Computed values

According to r²SCAN, BaAlSn [Pnma, #62] has a formation energy of -0.5 eV per atom.

At the r²SCAN level, YScPtCu [Amm2] shows a resistivity times mean free path along worst axis of 22.7 ×10⁻¹⁶ Ω m².

According to r²SCAN, bismuth indate (BiInO3) [Pnma, #62] has an electron mass (along a) of 0.50 m_e, an electron mass (along b) of 0.82 m_e and an electron mass (along c) of 0.85 m_e.

According to r²SCAN, CaNbRu [P4/nmm, #129] has a unscreened plasma energy of free electrons of 3.19 eV, a least unscreened plasma energy over polarisations of 1.85 eV, a lowest plasmon of 12.47 eV, a sunlight absorbed by an opaque piece of 50 %, a daylight through a 10 nm film of 28 % and a width of hyperbolic range of 0.00 eV.

According to r²SCAN, LiEuPS4 [I41/acd, #142] has a magnetisation of 0.50 T.

According to r²SCAN+rVV10 shifted to the HSE06 gap, PbTmInBr6 [P-31c, #163] has a refractive index at long wavelengths of 2.04, an electronic permittivity of 4.18, a refractive index at 589 nm of 2.14, a birefringence at long wavelengths of 0.049, a birefringence at 589 nm of 0.055 and a Abbe number of 15.

According to r²SCAN+rVV10, C13H15ClMoO3 [P-1, #2] has a volume of 10 Å³ per atom.

At the r²SCAN+rVV10 level, Rb6H5Cl [C2/m, #12] shows a mean electron effective mass of 0.86 electron masses.

At the r²SCAN level, AgRhS2 [R-3m, #166] shows a hole mass (in the ab plane) of 1.7 m_e and a hole mass (along c) of 0.90 m_e.

According to r²SCAN, Zr2V2SnSi [P4mm, #99] has a field gradient Vzz (Si) of -1.09 ×10²¹ V/m² and a field gradient's asymmetry (Si) of 0.00.

At the r²SCAN level, GaSnSbO6 [P-31c, #163] shows a formation energy of -1.8 eV per atom.

According to r²SCAN+U, Ni2PaO6 [C2/m, #12] has a calculated band gap of 0.0 eV.

At the r²SCAN+rVV10 level, SrZrAs2 [R3m] shows a resistivity times mean free path along worst axis of 158 ×10⁻¹⁶ Ω m².

At the r²SCAN+rVV10 level, CaBiSe2F [P4/nmm, #129] shows an energy above hull of 48 meV/atom, a cohesive energy of 4.14 eV/atom, a density of 6.03 g/cm³ and a formation energy with spin-orbit coupling of -1.878 eV/atom.

According to r²SCAN, Y2Ga2GeSi [Amm2] (remark: metallic, and in good metals electrons carry most of the heat) has a bulk over shear modulus of 1.73, a longitudinal sound speed of 5.04 km/s, a transverse sound speed of 2.88 km/s, a mean sound speed of 3.20 km/s, a Debye temperature of 351 K and a minimum lattice thermal conductivity of 0.81 W/(m K).

According to r²SCAN+rVV10 shifted to the HSE06 gap, KNaPuSe3 [P21/m, #11] has a refractive index at 589 nm (along b) of 1.74, a refractive index at 589 nm (at 13° from c) of 2.19 and a refractive index at 589 nm (at 11° from a) of 2.39.

According to r²SCAN+rVV10, GdI2Cl [C2/m] has an energy above hull of 38 meV/atom, a cohesive energy of 4.05 eV/atom, a density of 4.55 g/cm³ and a formation energy with spin-orbit coupling of -1.910 eV/atom.

According to r²SCAN, CuAuNb2S4 [P-3m1, #164] has an electron density of states mass of 0.98 m_e, an effective density of conduction states at 300 K of 2.4e+19 per cm³, a distance to the next conduction band of 1.32 eV, a hole mass of 0.66 m_e, a hole density of states mass of 2.6 m_e and an effective density of valence states at 300 K of 1e+20 per cm³.

At the r²SCAN+U level, Sr2CoScO5 [P21, #4] shows a hole mass (at 11° from the normal to the bc plane) of 6.4 m_e, a hole mass (at 11° from c) of 11 m_e and a hole mass (along b) of 20 m_e.

At the r²SCAN level, IrAl3 [Cmcm, #63] shows a states at the Fermi level of 0.19 per eV per atom.

At the r²SCAN level, ScPdAl2 [Cmcm, #63] (remark: metallic, and in good metals electrons carry most of the heat) shows a bulk over shear modulus of 1.90, a longitudinal sound speed of 6.25 km/s, a transverse sound speed of 3.47 km/s, a mean sound speed of 3.87 km/s, a Debye temperature of 446 K and a minimum lattice thermal conductivity of 1.1 W/(m K).

According to r²SCAN, Ca2Rh3AuSn4 [P-4m2, #115] has an electrons per atom (filled shells, Sn 5p) of 2.9 and a band centre from the Fermi level (filled shells, Sn 5p) of -3.15 eV.

At the r²SCAN level, TaNbCu2Al2 [Amm2, #38] shows an elastic constant (C44) of 106 GPa, an elastic constant (C55) of 104 GPa and an elastic constant (C66) of 108 GPa.

According to r²SCAN + SOC, Rb2CdGeCl6 [Fm-3m] has a valence spin splitting of 0.00 meV, a valence spin splitting coefficient α of 0.00 eV Å, a conduction spin splitting of 0.00 meV and a conduction spin splitting coefficient α of 0.00 eV Å.

According to r²SCAN+rVV10, C12H15ClN2OS [P-1, #2] has an energy above hull of 219 meV/atom, a cohesive energy of 4.64 eV/atom and a density of 1.39 g/cm³.

At the r²SCAN+rVV10 level, C2H6NaO3PSe [P21/c] shows an electrons per atom (filled shells, O 2p) of 4.8, a band centre from the valence band top (filled shells, O 2p) of -3.50 eV, an electrons per atom (filled shells, Se 4p) of 4.2 and a band centre from the valence band top (filled shells, Se 4p) of -1.76 eV.

According to r²SCAN, NiRu3As6P2 [P2/m] has an elastic constant (C44) of 76.2 GPa, an elastic constant (C55) of 136 GPa, an elastic constant (C66) of 131 GPa, an elastic constant (C15) of 1.1 GPa, an elastic constant (C25) of -2.8 GPa and an elastic constant (C35) of -9.5 GPa.

According to r²SCAN+rVV10, Fr2SnPo3 [C2/m, #12] has a formation energy of -0.7 eV per atom.

At the r²SCAN+U+rVV10 level, MnH2I2 [C2/m, #12] shows a nearest neighbours (H–H) of 0.74 Å and a nearest neighbours (Mn–I) of 2.92 Å.

According to r²SCAN+rVV10, Y6SbAs2Te3 [C2/m, #12] has an elastic constant (C11) of 155 GPa, an elastic constant (C12) of 23.6 GPa, an elastic constant (C13) of 29.8 GPa, an elastic constant (C22) of 128 GPa, an elastic constant (C23) of 62.5 GPa and an elastic constant (C33) of 120 GPa.

At the r²SCAN+rVV10 level, CsZnScS3 [Cmcm, #63] shows a mean Bader charge (Cs) of 0.82 e, a mean Bader charge (Zn) of 0.87 e, a mean Bader charge (Sc) of 1.89 e and a mean Bader charge (S) of -1.19 e.

At the r²SCAN level, Y7Au3 [P63mc, #186] shows a mean Bader basin volume (Y) of 22.7 Å³ and a mean Bader basin volume (Au) of 41.1 Å³.